Computed values

r²SCAN+rVV10 gives tetragonal YC2 (space group I4/mmm) a bulk modulus K of 123 GPa.
r2SCAN gives Y2Si (space group Pnma, no. 62) a D_calc of 4.46 g/cc, a decomposition energy (negative if stable) of 55 meV/atom, an E_coh per atom of 4.94 eV per atom and a Fermi-level density of states of 0.37 per eV per atom.
r2SCAN predicts that Ti11B24As (space group R-3m) has a calculated energy gap of 0.00 eV.
HSE06 gives LaO(O2) (space group Cmcm, no. 63) a calculated smallest valence-to-conduction band separation at the same k-point of 1.49 eV, a D_calc of 5.75 g/cc and a decomposition energy (negative if stable) of 148 meV/atom.
r²SCAN+rVV10 gives ordered Ba0.0625Sr0.9375O (space group Im-3m, no. 229) a bulk modulus K of 95 GPa.
r2SCAN predicts that the (02-21) surface plane of indium hydroxide (In(OH)3) (space group R-3, no. 148) has an ionization potential (IP) of 6.29 eV.
r2SCAN predicts that CuHg12Cd11O24 (space group C2/m) (remark: the magnetic order is undecided) has a maximum on-site magnetic moment of 0.67 μB, a μ_0M_s of 0.02 T and a min(E_non-FM) − E_FM of 0.0 meV per magnetic atom.
r²SCAN+U+rVV10 predicts that MnMo3Sb4O4F36 (space group P1) has a ΔE_f of -2.35 eV per atom.
r2SCAN predicts that Fe3Pd13 (space group Im-3m) has a magnetization M of 0.89 Bohr magnetons per atom.
r²SCAN+rVV10 gives Pd4Sb3Te5 (space group R3, no. 146) a magnetization M of 0.00 Bohr magnetons per atom.
r²SCAN+rVV10 predicts that RhSbAs (space group P21/c, no. 14) has a ΔE_f of -0.57 eV per atom.
HSE06 gives K2Zn5As4 (space group Cmcm, no. 63) a calculated smallest valence-to-conduction band separation at the same k-point of 1.40 eV.
r2SCAN predicts that Ho2TaPt9 (space group P4/mmm, no. 123) has a G-modulus of 95 GPa and a Young's modulus (Y) of 249 GPa.
r2SCAN predicts that the (103) surface plane of Fe15GaGe4 (space group P4/mmm, no. 123) has a surface energy of 2.19 J/m^2.
r²SCAN+rVV10 predicts that ordered CdTe0.25S0.75 (space group R3m, no. 160) has a D_calc of 5.14 g/cc, a decomposition energy (negative if stable) of 39 meV/atom and an E_coh per atom of 2.81 eV per atom.
r2SCAN gives LaIr2Zn2 (space group I4/mmm) a calculated energy gap of 0.00 eV.